| crystal | functional | remark | result |
|---|---|---|---|
| bare Si(100), with buckled dimers (p(2×2)) | r²SCAN+rVV10 | a thin slab's edges, which may be those of its other face | VBM vs. vacuum -5.32 eV; conduction band edge position with respect to the vacuum level -4.99 eV |
| bare α-Al2O3(0001) | HSE06+D3(BJ)//r²SCAN+rVV10 | a thin slab's edges, which may be those of its other face | valence band maximum relative to the vacuum level -7.36 eV; conduction band minimum relative to the vacuum level -1.19 eV |
| α-cristobalite SiO2(101) with 4.9 F per nm² | HSE06//r²SCAN+rVV10 | a thin slab's edges, which may be those of its other face | VBM vs. vacuum -10.29 eV; conduction band edge position with respect to the vacuum level -2.06 eV |
| β-Si3N4(0001) with 6.0 F and 6.0 NH per nm² | r²SCAN+rVV10 | a thin slab's edges, which may be those of its other face | VBM vs. vacuum -6.26 eV |
| hydroxylated anatase TiO2(001), with 4.7 terminal OH per nm² | r²SCAN+rVV10 | the real surface's reconstruction is left out; a thin slab's edges, which may be those of its other face | VBM vs. vacuum -7.98 eV; conduction band edge position with respect to the vacuum level -5.15 eV |
| GaN(0001), with NH2 on three in four of the top Ga atoms and NH3 on the rest | HSE06//r²SCAN+rVV10 | the slab has an unscreened polarization field; a thin slab's edges, which may be those of its other face | VBM vs. vacuum -5.83 eV; conduction band edge position with respect to the vacuum level -2.39 eV |
| free-standing monolayer 1T-HfS2 | r²SCAN+rVV10 + spin-orbit coupling | such values missed their lab check | valence band maximum vs. vacuum -6.64 eV |
| free-standing monolayer SnSe (puckered) | r²SCAN+rVV10 | such values missed their lab check | valence band maximum vs. vacuum -4.65 eV |
| free-standing monolayer WSe2 (2H) under 2% biaxial compression | r²SCAN+rVV10 | such values missed their lab check | valence band maximum vs. vacuum -5.26 eV |
| free-standing monolayer ZrNCl (β) | r²SCAN+rVV10 + spin-orbit coupling | such values missed their lab check | valence band maximum vs. vacuum -6.95 eV |
| chlorinated monoclinic HfO2(-111), with 2.3 terminal Cl and 6.9 bridging Cl per nm² | HSE06//r²SCAN+rVV10 | a thin slab's edges, which may be those of its other face | VBM vs. vacuum -8.45 eV; conduction band edge position with respect to the vacuum level -4.04 eV |
| free-standing monolayer PdS2 (pentagonal) | r²SCAN+rVV10 | such values missed their lab check | valence band maximum vs. vacuum -5.75 eV |